r²SCAN molecular dynamics gives the recoil ejection of O from the surface of clean m-HfO2(-111) (O atom 1.94 Å below the topmost atom, with 4 O-Hf bonds to the surface, 13.7 eV recoil along the outward surface normal, 1.31 nm² cell, 0 K, single trajectory) a kinetic energy of O along the surface normal at t = 4.26 fs of 12.37 eV, a kinetic energy of O along the surface normal at t = 8.87 fs of 10.03 eV, a kinetic energy of O along the surface normal at t = 13.15 fs of 7.82 eV, a kinetic energy of O along the surface normal at t = 19.19 fs of 5.38 eV, a kinetic energy of O along the surface normal at t = 26.17 fs of 4.22 eV and a kinetic energy of O along the surface normal at t = 32.69 fs of 3.27 eV.